First-principles data

| Crystal | System | Method | Remark | Result |
|---|---|---|---|---|
| uncovered (111) face of platinum | N atom (in NH; bonded to H, and to 3 Pt of the surface) of the adsorbed product of the step NH2* → NH* + H* (earlier: NH2 is adsorbed alone), θ = 0.94 nm⁻² | r²SCAN ΔSCF on r²SCAN+rVV10 geometries | the program warned about the relaxation's electronic state; the product may have lower forms | core-level N 1s binding energy (from the Fermi level, calibrated to one measured line) 398.04 eV |
| monoclinic HfO₂(-111) hydroxylated to 2.3 bridged and 2.3 terminal OH groups/nm² | N atom (bonded to 2 C and W, and to Hf of the surface; one of 2 alike) of intact adsorbed W(NtBu)2(NMe2)2, θ = 0.57 nm⁻² | PBEsol ΔSCF on r²SCAN+rVV10 geometries | its lab check passed, but had no case like this; at best metastable, as a reacted form is lower | core-level N 1s binding energy (from the vacuum level of the adsorbate-free surface, calibrated to one measured line) 403.19 eV |